Computed values

crystal  method  remark  excess energy of Cu on a substitutional site over the most favorable Cu configuration there [eV]  relative energy of the substitutional Cu–vacancy pair on Ir sites, referenced to the most stable Cu state there [eV]
Cu diffusion along the Σ3 (111)[1-10] symmetric tilt grain boundary in fcc Ir  GGA-PBEsol  the same calculation in r2SCAN missed its lab check  0.00  1.64